[HSE06] In4La3Ge (No. 140), Sb(Ge), 1 in 4: density of states within about 0.4 eV of the Fermi level = 0.495 states/eV per atom
[HSE06] Ni3Mg (No. 115): density of states within about 0.4 eV of the Fermi level = 0.630 states/eV per atom
[r2SCAN+SOC] Ti2HfN3 (No. 129): density of states within about 0.4 eV of the Fermi level = 0.383 states/eV per atom
[optPBE-vdW] Sr2Zn3Ga4Si (P-4m2), neutral Si interstitial, 30-atom cell: density of states within about 0.4 eV of the Fermi level = 0.299 states/eV per atom
[r2SCAN] PdAgCu4Sn2 (Pm), neutral Sn-on-Pd antisite, 32-atom cell: density of states within about 0.4 eV of the Fermi level = 0.267 states/eV per atom
[r2SCAN] Rh7Pt (Fm-3m), Pd substituting for Pt, 1 in 4: density of states within about 0.4 eV of the Fermi level = 1.371 states/eV per atom
[AM05] GaPtSi (No. 129), neutral Ga(Si), 24-atom cell: density of states within about 0.4 eV of the Fermi level = 0.346 states/eV per atom
[LDA] Al12Nb3Ta (No. 10): density of states within about 0.4 eV of the Fermi level = 0.179 states/eV per atom
[LDA] CuCoRuTi3 (No. 99): density of states within about 0.4 eV of the Fermi level = 0.925 states/eV per atom
[r2SCAN+SOC] IrK2Br6 (No. 225), neutral V(Ir), 36-atom cell: density of states within about 0.4 eV of the Fermi level = 0.857 states/eV per atom
[r2SCAN] PdIrY2C (No. 123), neutral V(Ir), 40-atom cell: density of states within about 0.4 eV of the Fermi level = 0.392 states/eV per atom
[HISS] Ti2SiAsTe2, sheet: density of states within about 0.4 eV of the Fermi level = 0.247 states/eV per atom
[r2SCAN+SOC] Zr2V3W (R-3m), neutral V vacancy, 24-atom cell: density of states within about 0.4 eV of the Fermi level = 1.302 states/eV per atom
[PBEsol] Ga2TiZr5C2 (No. 38): density of states within about 0.4 eV of the Fermi level = 0.714 states/eV per atom, highest zone-centre vibration of the computed cell = 582.6 cm⁻¹, energy of mixing from Ti3GaC and Zr3GaC in the Cmcm structure = 21.83 meV/atom
[SG4] Au4Cu5Ti (No. 12): density of states within about 0.4 eV of the Fermi level = 0.400 states/eV per atom
[r2SCAN] ReMo3S5Se3 (No. 8): density of states within about 0.4 eV of the Fermi level = 0.248 states/eV per atom
[SOGGA11] MgZr9In2 (P4/mmm), neutral In vacancy, 24-atom cell: density of states within about 0.4 eV of the Fermi level = 1.131 states/eV per atom
[r2SCAN] Rh3Ca2As (No. 166), neutral H(i), 24-atom cell: density of states within about 0.4 eV of the Fermi level = 0.475 states/eV per atom
[r2SCAN] famatinite Cu3SbS4 (No. 121), Te(Sb), 1 in 4: density of states within about 0.4 eV of the Fermi level = 0.305 states/eV per atom
[GFN1-xTB (tight binding)] Ge3Si11C2 (No. 1), B(C) (next to 4 Si), 1 in 4: density of states within about 0.4 eV of the Fermi level = 0.179 states/eV per atom
[r2SCAN+rVV10] Nb6CN2 (P312), As substituting for N (site 2 of 2), 1 in 6: density of states within about 0.4 eV of the Fermi level = 0.390 states/eV per atom
[PBEsol] Bi2Au3Cd5Pd8 (No. 8): density of states within about 0.4 eV of the Fermi level = 0.412 states/eV per atom, energy of mixing from Pd4Au4Bi and Pd4Cd4Bi in the I4/mmm structure = -32.97 meV/atom
[r2SCAN] Ir6Cu6Al11Ga (P1), middle pair: density of states within about 0.4 eV of the Fermi level = 0.087 states/eV per atom
[PBEsol] B2 RuAl (Pm-3m), Cd substituting for Ru, 1 in 16: density of states within about 0.4 eV of the Fermi level = 0.696 states/eV per atom